1. InGaZnO4 in a low-density amorphous state at 5.53 g/cm³, Ga atom (bonded to 4 O at 1.82 to 1.90 Å), defect-free quenched configuration #6: r2SCAN with semicore states (remark: such values missed their lab check; a learned potential made the glass) gallium-71 quadrupolar coupling C_Q 23.1 MHz